DFT results

Q: What does rSCAN give for LiAgS [#63] (remark: doubtful: it includes the strain energy of another functional's geometry)?
A: The formation energy is -0.74 eV atom⁻¹.

Task: estimate the DFT-LDA result for Ru₄AgPt [#123].
Answer: magnetization M 0.00 Bohr magnetons per atom